Crystal  Space group  Case  Functional  Result
Pd2Au5Zn  Pbam  neutral vacant zinc site, 32-atom simulation cell  PBEsol+DMFT  largest persistent d-electron local moment in the paramagnet 0.008 Bohr magnetons; max. instantaneous d moment 0.599 Bohr magnetons
ZrInSb2  Amm2  (010) surface, 7.9 Å film  PBEsol  vacuum work function 4.43 eV